Calculated properties

According to r2SCAN+rVV10, one H2 molecule in amorphous organosilica (SiCOH) with a quarter of its siloxane linkages replaced by Si-CH2-Si (represented by Si32C16O48H32) (at one cell's bottleneck, in a ring of 8 Si, 2 C and 6 O atoms, centred 2.17 Å from the nearest atom of the undisturbed glass, closest contact H to H 2.06 Å, at the transition state) (remark: the glass is a bond-switching model) has a Bader charge of the molecule of 0.00 e, a bond length in the molecule of 0.738 Å, a largest displacement of an atom of the glass of 0.30 Å and a strain energy of the glass of 0.08 eV.

At the r2SCAN+rVV10 level, one triplet O2 molecule in silicon-rich amorphous SiN:H containing 13 at.% hydrogen (modeled as Si52N56H16) (guest stationary in the most stable position of one cell, its centre 2.46 Å from the nearest atom of the empty glass, nearest guest–host pair O–H at 2.47 Å) (remark: the glass is a bond-switching model; the search can miss sites where the gas takes an electron or reacts) shows a Bader charge of the molecule of -0.09 e, a share of the free molecule's spin that stays on it of 0.97, a bond length in the molecule of 1.229 Å, a largest displacement of an atom of the glass of 0.12 Å and a strain energy of the glass of 0.02 eV.